First-principles data

Task: estimate the SCAN result for TaW₂Ga [Ama2, orthorhombic] (on the lattice of TaW2Sn).
Answer: N(E) within ~0.2 eV of E_F 0.391 states/eV per atom